DFT results

With r2SCAN+U+rVV10, we obtain for Cs3MnBr5 (I4/mcm) a single-axis rms displacement u_rms (Cs, 298 K) of 0.174 angstrom, a single-axis rms displacement u_rms (Mn, 298 K) of 0.159 angstrom and a single-axis rms displacement u_rms (Br, 298 K) of 0.187 angstrom. With DFT-r2SCAN, we obtain for La3FeGaS7 (P6_3) a single-axis rms displacement u_rms (La, 298 K) of 0.098 angstrom, a single-axis rms displacement u_rms (Fe, 298 K) of 0.109 angstrom, a single-axis rms displacement u_rms (Ga, 298 K) of 0.095 angstrom and a single-axis rms displacement u_rms (S, 298 K) of 0.099 angstrom.